First-principles data

chalcopyrite CdSnP2 (I-42d), (110) surface, 4.2 Å film / optB88-vdW / calculated direct band gap 1.327 eV [measured: bulk CdSnP2 (chalcopyrite, I-42d): band gap = 1.17 eV (298 K, direct)]